Formula, Symmetry, Functional, Formation energy [eV per atom]
orthorhombic Sn5PbSiO8, Imm2, PBEsol, -1.60